thortveitite-type cadmium pyrovanadate, (110)-oriented surface by RPBE (remark: on (110), next to Cd, O and V) -> barrier to splitting gaseous H2 in RPBE 0.647 eV, transition-state energy for splitting H2 in RPBE 0.65 eV
L10 PtCo, (101)-oriented surface by RPBE (remark: on (101), next to Co and Pt) -> barrier to splitting gaseous H2 in RPBE 0.18 eV, transition-state energy for splitting H2 in RPBE 0.18 eV, energy of H2's fragments side by side in RPBE -0.39 eV
Ni$_2$LaP$_2$ (I4/mmm, No. 139), (103)-oriented surface by RPBE (remark: on (103), next to La and Ni) -> barrier to splitting gaseous H2 in RPBE 0.62 eV, transition-state energy for splitting H2 in RPBE 0.62 eV
shandite-type In$_2$Ni$_3$Se$_2$, (0001)-oriented surface by RPBE (remark: on (0001), nearest to Ni) -> barrier to splitting gaseous H2 in RPBE 0.79 eV
Mn$_2$KN$_2$ (I4/mmm, No. 139), (001)-oriented surface by RPBE (remark: on (001), next to K and N) -> barrier to splitting gaseous H2 in RPBE 0.303 eV, transition-state energy for splitting H2 in RPBE 0.30 eV, energy of H2's fragments side by side in RPBE 0.16 eV
Nb$_5$Ba$_2$O$_9$ (P4/mmm, No. 123), (001)-oriented surface by RPBE (remark: on the BaO side of (001), next to Ba and O) -> barrier to splitting gaseous H2 in RPBE 0.458 eV, transition-state energy for splitting H2 in RPBE 0.46 eV, energy of H2's fragments side by side in RPBE 0.44 eV
monoclinic copper germanium sulfide, (010)-oriented surface by RPBE (remark: on (010), next to Ge and S) -> barrier to splitting gaseous H2 in RPBE 1.069 eV, transition-state energy for splitting H2 in RPBE 1.07 eV, energy of H2's fragments side by side in RPBE -0.10 eV
In$_3$AgMg$_6$ (P2$_1$/m, No. 11), (31$\bar{1}$)-oriented surface by RPBE (remark: on (31−1), nearest to Mg) -> barrier to splitting gaseous H2 in RPBE 1.03 eV, transition-state energy for splitting H2 in RPBE 1.03 eV, energy of H2's fragments side by side in RPBE -0.04 eV
AlB2-type zirconium diboride (P6/mmm, No. 191), (0001)-oriented surface by RPBE (remark: on the Zr side of (0001), nearest to Zr) -> barrier to splitting gaseous H2 in RPBE 0.235 eV, transition-state energy for splitting H2 in RPBE 0.24 eV
orthorhombic Sr2Ge (Pnma), (001) surface by RPBE (remark: on (001), nearest to Ge and Sr) -> barrier to splitting gaseous H2 in RPBE 0.284 eV, transition-state energy for splitting H2 in RPBE 0.28 eV
Mg2Pd5Cu (Pbam), (201) surface by RPBE (remark: on (201), nearest to Pd) -> barrier to splitting gaseous H2 in RPBE 0.04 eV
NiIr2 (Immm), (110) surface by RPBE (remark: on (110), nearest to Ir) -> barrier to splitting gaseous H2 in RPBE 0.14 eV, transition-state energy for splitting H2 in RPBE 0.14 eV
Ga$_2$Mg$_4$Y (P4$_2$/mnm, No. 136), (211)-oriented surface by RPBE (remark: on (211), next to Y) -> barrier to splitting gaseous H2 in RPBE 0.322 eV, barrier to splitting adsorbed H2 in RPBE 0.40 eV, transition-state energy for splitting H2 in RPBE 0.32 eV
NiU$_2$C$_3$ (Pnma, No. 62), (001)-oriented surface by RPBE (remark: on (001), nearest to U) -> barrier to splitting gaseous H2 in RPBE 0.01 eV, transition-state energy for splitting H2 in RPBE 0.01 eV
Pd$_3$Te$_2$ (Cmcm, No. 63), (110)-oriented surface by RPBE (remark: on (110), next to Pd) -> barrier to splitting gaseous H2 in RPBE 0.78 eV, transition-state energy for splitting H2 in RPBE 0.78 eV, energy of H2's fragments side by side in RPBE 0.35 eV
D03 Co$_3$Fe, (110)-oriented surface by RPBE (remark: on (110), nearest to Co) -> barrier to splitting gaseous H2 in RPBE 0.10 eV
AgNdAs$_2$ (P4/nmm, No. 129), (112)-oriented surface by RPBE (remark: on (112), nearest to Ag and As) -> barrier to splitting gaseous H2 in RPBE 0.84 eV, transition-state energy for splitting H2 in RPBE 0.84 eV, energy of H2's fragments side by side in RPBE -0.19 eV
In$_2$GeTe (I$\bar{4}$2d, No. 122), (110)-oriented surface by RPBE (remark: on (110), next to In and Te) -> barrier to splitting gaseous H2 in RPBE 1.27 eV, transition-state energy for splitting H2 in RPBE 1.27 eV, energy of H2's fragments side by side in RPBE 1.01 eV